Simulation summary

Within rev-vdW-DF2, Sb2Se [P-3m1] is found to have a density of 6.15 g cm⁻³, an energy relative to competing phases of 5 meV atom⁻¹ and a density of states at the Fermi level of 0.06 per eV per atom. Within r²SCAN, Sc5GeTe4 [No. 87] is found to have a density of 5.42 g cm⁻³, an energy relative to competing phases of 26 meV atom⁻¹, an E_coh of 4.58 eV atom⁻¹ and a density of states at the Fermi level of 0.64 per eV per atom. Within rev-vdW-DF2, Ba3InN [Imma] is found to have a density of 5.32 g cm⁻³, an energy relative to competing phases of 76 meV atom⁻¹ and a density of states at the Fermi level of 1.26 per eV per atom. CaRu2As2 [I4/mmm] was studied in r²SCAN, where its density equals 7.20 g cm⁻³, its energy relative to competing phases equals -89 meV atom⁻¹, its E_coh equals 4.82 eV atom⁻¹ and its density of states at the Fermi level equals 0.27 per eV per atom.